Calculated properties

At the DFT (PBEsol) level, a neutral Ge vacancy (5-fold site) in La2Au4AgGe3 in P-4m2 (30-atom cell) shows a DOS within ~0.4 eV of E_F of 0.472 states/eV per atom.
At the HSE12s level, Pb substituting for As in Pd7ZnAs2Te2 in I4/mmm (1 in 4) shows a DOS within ~0.4 eV of E_F of 0.328 states/eV per atom.
According to BEEF-vdW, a neutral Mo-on-Al antisite in Ti3MoAl2 in P-3m1 (54-atom cell) has a DOS within ~0.4 eV of E_F of 0.614 states/eV per atom.
According to WC, Pt2Si3 in P6_3/mmc, no. 194 has a DOS within ~0.4 eV of E_F of 0.288 states/eV per atom.
According to r2SCAN meta-GGA, FrRbO4 in C2/m has a DOS within ~0.4 eV of E_F of 1.384 states/eV per atom.
According to DFT (PBEsol), Nb2VMo in Fm-3m, no. 225 has a DOS within ~0.4 eV of E_F of 1.219 states/eV per atom.
According to DFT (PBEsol), a neutral phosphorus vacancy in SrCuP in P-6m2, no. 187 (24-atom host supercell) has a DOS within ~0.4 eV of E_F of 0.345 states/eV per atom.
According to HSE06 hybrid DFT, Mn2AsSb in P-6m2, no. 187 has a DOS within ~0.4 eV of E_F of 0.324 states/eV per atom, a spin polarisation in the vicinity of the Fermi level of 6.64 % and a largest atomic spin magnetic moment of 3.847 μ_B.
At the optB86b-vdW level, VSn3S4Te4 in P3m1, no. 156 shows a DOS within ~0.4 eV of E_F of 0.537 states/eV per atom, a spin polarisation in the vicinity of the Fermi level of 26.26 % and a largest atomic spin magnetic moment of 1.338 μ_B.
At the HSE06 hybrid DFT level, Ru3Al2B2 in Cmmm, no. 65 shows a DOS within ~0.4 eV of E_F of 0.231 states/eV per atom.
At the DFT (PBEsol) level, ScZr4In in C2/m, no. 12 shows a DOS within ~0.4 eV of E_F of 1.162 states/eV per atom.
According to r2SCAN+SOC, Ta2WMo2 in Fmm2, no. 42 has a DOS within ~0.4 eV of E_F of 0.603 states/eV per atom.
According to HSE06 hybrid DFT, a neutral silicon vacancy (next to 2 Hf, 2 Si and 4 Ti) in HfTi2VSi8 in P1, no. 1 (36-atom host supercell) has a DOS within ~0.4 eV of E_F of 0.252 states/eV per atom.
According to AM05, A15 V3Sn has a DOS within ~0.4 eV of E_F of 1.381 states/eV per atom.
At the DFT-LDA level, PdAu in C2/m, no. 12 shows a DOS within ~0.4 eV of E_F of 1.002 states/eV per atom.
At the DFT-LDA level, MgCdTe2 in P4/mmm shows a DOS within ~0.4 eV of E_F of 0.362 states/eV per atom.
At the GFN1-xTB (tight binding) level, a neutral Si vacancy (site 4 of 6) in GeSi6C in Pmm2 (32-atom cell) shows a DOS within ~0.4 eV of E_F of 0.240 states/eV per atom.
At the HSE06 hybrid DFT level, a neutral Pd-on-Sn antisite (6-fold site) in PdAu3In3Sn3 in P3m1 (30-atom cell) (remark: doubtful) shows a DOS within ~0.4 eV of E_F of 0.324 states/eV per atom.
At the r2SCAN-L level, Ni2PTe2 in P6_3/mmc, no. 194 shows a DOS within ~0.4 eV of E_F of 0.552 states/eV per atom.
According to optB88-vdW, A15 V3Sb in Pm-3n has a DOS within ~0.4 eV of E_F of 0.898 states/eV per atom.
According to DFT (PBEsol), an iron-for-copper substitution in Nb4Cu3 in Cmmm, no. 65 (substituted fraction x = 1/12) has a DOS within ~0.4 eV of E_F of 0.911 states/eV per atom.
According to HSE06 hybrid DFT, ScTa3Nb5 in Imm2, no. 44 has a DOS within ~0.4 eV of E_F of 1.069 states/eV per atom and a ΔH_mix relative to ScNb8 (I4/mmm) and ScTa8 (I4/mmm) of 1.826 meV/atom.
According to r2SCAN meta-GGA, rock-salt NbC in Fm-3m has a DOS within ~0.4 eV of E_F of 0.348 states/eV per atom.
According to DFT (PBEsol), a neutral Sc vacancy in MgSc2Pd3 in P4/mmm (24-atom cell) has a DOS within ~0.4 eV of E_F of 0.551 states/eV per atom.
At the LAK level, a neutral magnesium vacancy (next to 1 Al, 10 Mg and 1 Sn) in Mg14AlSn in P312, no. 149 (48-atom host supercell) shows a DOS within ~0.4 eV of E_F of 0.402 states/eV per atom.
At the DFT (PBEsol) level, an antimony-for-iridium substitution in ZnIrF6 in R-3, no. 148 (substituted fraction x = 1/4) shows a DOS within ~0.4 eV of E_F of 0.507 states/eV per atom, a spin polarisation in the vicinity of the Fermi level of -41.10 %, a net spin magnetisation per cell of 2 μ_B and a largest atomic spin magnetic moment of 0.378 μ_B.
At the HISS level, a neutral platinum vacancy (4-fold site) in Y2Pt3CuGe4 in P-4m2, no. 115 (30-atom host supercell) shows a DOS within ~0.4 eV of E_F of 0.322 states/eV per atom.
According to vdW-DF2, a hafnium-for-niobium substitution in NbAu2 in I4/mmm, no. 139 (substituted fraction x = 1/9) has a DOS within ~0.4 eV of E_F of 0.675 states/eV per atom.
According to DFT (PBEsol), a neutral Ti-on-Ge antisite (4-fold site) in La2TiIr4Ge3 in P-4m2 (30-atom cell) (remark: doubtful: the average over energy may be far from the value at the Fermi level itself, and can even change the other way) has a DOS within ~0.4 eV of E_F of 0.656 states/eV per atom.
At the HSE06 hybrid DFT level, Al substituting for In (site 1 of 3) in In3NAsSb in Imm2 (1 in 15) shows a DOS within ~0.4 eV of E_F of 0.119 states/eV per atom.
At the WC level, FeRh4AuGa2 in P4/mmm, no. 123 shows a DOS within ~0.4 eV of E_F of 0.781 states/eV per atom, a spin polarisation in the vicinity of the Fermi level of 4.91 % and a largest atomic spin magnetic moment of 3.075 μ_B.
According to HSE06 hybrid DFT, Ta11TiSn2Pb2 in C2 has a DOS within ~0.4 eV of E_F of 0.749 states/eV per atom.